Calculated properties

Si, Fe_Si, N↑ − N↓ equivalent to 3 μB at q = +1 and 4 μB at q = 0 by hybrid DFT (HSE06) (remark: the spin is unsure; the carrier changes its orbital on the way; such barriers missed their lab check, and real ones can be far lower) => Marcus capture barrier (hole capture at charge 0) 0.00 eV
monoclinic HfO2 in P2_1/c, V_O–In_Hf pair, oxygen site having 3 hafnium neighbours, mean distance 2.08 Å, excess of spin-up over spin-down worth 0 μB at charge +1 and 1 μB at charge 0 by DFT (r2SCAN) (remark: one charge is never the lowest (negative U); such barriers missed their lab check, and real ones can be far lower) => Marcus capture barrier (electron capture at charge +1) 0.02 eV
beta-Si3N4 in P63/m, interstitial Fe, net spin 2 μB at charge 0 and 3 μB at charge -1, in a metastable form at charge 0 by DD-r2SCAN (remark: a lower electronic state was found; other motions may carry the capture; such barriers missed their lab check, and real ones can be far lower) => Marcus capture barrier (electron capture at charge 0) 1.78 eV
4H-SiC, O_C, hexagonal C site, spin moment 0 μB in charge state +2 and 1 μB in charge state +1 by DFT (r2SCAN) (remark: other motions may carry the capture; the carrier moves to other atoms on the way, and a lower barrier may exist; such barriers missed their lab check, and real ones can be far lower) => Marcus capture barrier (electron capture at charge +2) 0.07 eV
α-quartz SiO2, V_O–P_Si pair, N↑ − N↓ equivalent to 1 μB at q = +2 and 0 μB at q = +1, higher-lying local minimum at q = +1 by HISS (remark: such barriers missed their lab check, and real ones can be far lower) => Marcus capture barrier (electron capture at charge +2) 2.47 eV, classical capture barrier from the configuration-coordinate curves (hole capture at charge +1) 0.09 eV, Marcus capture barrier (hole capture at charge +1) 0.05 eV
beta-Ga2O3 in C2/m, Mn_Ga, gallium site having 6 oxygen neighbours, mean distance 2.00 Å, excess of spin-up over spin-down worth 3 μB at charge +1 and 4 μB at charge 0 by HISS (remark: such barriers missed their lab check, and real ones can be far lower) => Marcus capture barrier (electron capture at charge +1) 0.50 eV